{"formula": "3C-AlN", "case": "temperature: 300, grain: 2", "measured": "AlN (P63mc): thermal conductivity 170 W/(m K) (packaging material)", "xc": "DFT (r2SCAN)", "lattice thermal conductivity in its best direction at 300 K by the Boltzmann equation in r2SCAN [W/(m K)]": 312.70, "mean lattice thermal conductivity with one isotope of each element at 300 K by the Boltzmann equation in r2SCAN [W/(m K)]": 313.04, "share of the heat-carrying phonons' scattering that is by four-phonon collisions at 300 K by the Boltzmann equation in r2SCAN [%]": 2.0, "free path beyond which half of the heat is carried at 300 K by the Boltzmann equation in r2SCAN [nm]": 170.3, "lattice thermal conductivity along a at 300 K by the Boltzmann equation in r2SCAN [W/(m K)]": 312.70, "lattice thermal conductivity along b at 300 K by the Boltzmann equation in r2SCAN [W/(m K)]": 312.70}
{"formula": "NF3", "sg": "P213", "xc": "r²SCAN+rVV10", "density [g/cm³]": 2.12, "energy above competing phases [meV/atom]": 10, "cohesive energy [eV/atom]": 2.43}
{"formula": "BaNiF6(10-10) surface", "sg": "R-3m", "case": "non-spin-polarized", "xc": "DFT (r2SCAN)", "surface energy [J/m2]": 0.34}
{"formula": "PbGe4Si3", "sg": "I-42m", "case": "temperature: 300", "xc": "r²SCAN+rVV10", "lattice thermal conductivity along c at 300 K by the Boltzmann equation in r2SCAN [W/(m K)]": 17.74}
{"formula": "Hf2Ti2Nb7Co", "sg": "P4/mmm", "xc": "DFT (r2SCAN)", "volume [Å³/atom]": 17.8}
{"formula": "ScSI", "sg": "Pmmn", "case": "temperature: 300", "xc": "Boltzmann equation in PET-MAD, on a structure that the potential relaxed and DFT didn't", "mean lattice thermal conductivity at 300 K by the Boltzmann equation in a learned potential [W/(m K)]": 4.60, "lattice thermal conductivity in its best direction at 300 K by the Boltzmann equation in a learned potential [W/(m K)]": 8.51, "lattice thermal conductivity in its worst direction at 300 K by the Boltzmann equation in a learned potential [W/(m K)]": 0.24, "ratio of the best direction's lattice thermal conductivity to the worst's at 300 K by the Boltzmann equation in a learned potential": 34.80, "mean lattice thermal conductivity with one isotope of each element at 300 K by the Boltzmann equation in a learned potential [W/(m K)]": 4.61, "mean width of the phonons, as a share of their frequency, at 300 K by the Boltzmann equation in a learned potential [%]": 2.20}
{"formula": "Zn2SiS2", "sg": "Cm", "case": "(110) surface", "xc": "DFT (r2SCAN)", "remark": "may be polar", "surface energy [J/m2]": 0.87}
{"formula": "Si2S(0001) surface", "sg": "P63/mmc", "xc": "r²SCAN+rVV10", "remark": "perhaps lowered by a distortion", "surface energy [J/m2]": 0.40}
{"formula": "Si(SO4)2", "sg": "P-3", "xc": "HSE06 with spin-orbit coupling where it matters, averaged at 300 K, over all directions", "mean hole mass in HSE06 [mₑ]": 3.54}
{"formula": "Ni3O4", "sg": "Cmmm", "case": "temperature: 300", "xc": "Boltzmann equation in r²SCAN+U", "mean width of the phonons, as a share of their frequency, in r2SCAN+U at 300 K [%]": 1.1, "share of the lattice thermal conductivity that is tunnelling between modes at 300 K by the Boltzmann equation in r2SCAN+U [%]": 1.06}
{"formula": "La2YSi6N11", "sg": "P4bm", "xc": "fully quasi-harmonic phonons in HSE06 (with r²SCAN's k-mesh correction)", "mean linear thermal expansion at 300 K in the full quasi-harmonic approximation by HSE06 [10⁻⁶/K]": 3.3}
{"formula": "Cu6Zn6Ge", "sg": "I4/mmm", "xc": "DFT (r2SCAN)", "root-mean-square Fermi velocity [10⁵ m/s]": 11.06}
{"formula": "Mg3N2", "sg": "Ia-3", "measured": "formation enthalpy -462 kJ/mol, or -0.958 eV/atom (298 K)", "xc": "hybrid DFT (HSE06)", "energy of formation [eV/atom]": -0.78}
{"formula": "AlAs7(100) surface", "sg": "P213", "xc": "r²SCAN+rVV10", "remark": "perhaps lowered by a distortion", "surface energy [J/m2]": 0.34}
{"formula": "rutile TiO2", "case": "gap: HSE06, wavelength: 232, period: 94, width: 28, height: 140", "xc": "r²SCAN+U with the gap of HSE06, with independent particles", "film's refractive index n at 232 nm": 2.70, "film's extinction coefficient k at 232 nm": 1.67}
{"formula": "BaLaZrTiN4", "sg": "P4mm", "xc": "r²SCAN+rVV10", "volume [Å³/atom]": 15.9}